Calculated properties

## Nb3TaAsP3(010) (Cm), 5.0 Å film
PET-MAD-S 1.6 (machine-learned potential) results
specific surface energy: 2.66 J/m^2

## ordered NiAs0.5Sb0.5 (P-6m2), neutral missing nickel atom (VNi), 32-atom cell
GGA-PBE results
average DOS within approximately ±0.4 eV of the Fermi level: 0.576 states/eV per atom

## ordered Si0.5Ge0.25Sn0.25(11-20) (P3m1), 8.2 Å film, hydrogen-capped
PET-OMat-S (machine-learned potential) results
surface formation energy with respect to the bulk and H2 molecules: 0.134 J/m^2

## InGa3Sb4 (P-43m)
GGA-PBE results
bulk elastic modulus: 42 GPa

## Ga2SeS (P-3m1), sheet, 3 layers
HSEsol results
calculated bandgap: 2.31 eV

## MgKP (Cmme), under -4.5% of biaxial strain in the (110) plane (on the ordered crystal's own axes)
GGA-PBEsol results
length of lattice vector a: 5.970 Å
b: 6.383 Å
cell parameter along the c axis: 7.185 Å

## SnTiS3Se (P3m1), neutral selenium on the sulfur site (SeS) (site 1 of 6), 36-atom cell, from the pure elements
rVV10 results
E_form: 0.50 eV

## Na5AuO2S (P4/mmm)
GGA-PBE results
length of lattice vector a: 4.588 Å
cell parameter along the c axis: 8.597 Å

## VW3O8 (Cm)
r²SCAN results
average DOS within approximately ±0.4 eV of the Fermi level: 0.325 states/eV per atom

## ordered Hf0.5Ti0.5S2 (P2/m), 2D form, 2 layers
r²SCAN results
electron affinity: 5.72 eV

## Mo4SeS3Te4, neutral missing molybdenum atom (VMo) (next to 2 S, 1 Se and 3 Te) in a sheet, 36-atom cell, from the pure elements
GGA-PBEsol results
E_form: 4.97 eV

## NaCl-type hafnium carbide(001), 6.9 Å film
PET-MAD-S 1.6 (machine-learned potential) results
specific surface energy: 1.88 J/m^2
experiment: HfC (phase not stated): mean surface energy 1.825 J/m² (1773 K, multiphase equilibrium)